Calculated properties

PET-OMAD-S (machine-learned potential) gives Sr₂Mg₂SiGe in Pmma an E − E(P4mm ordering) of -0.486 meV/atom.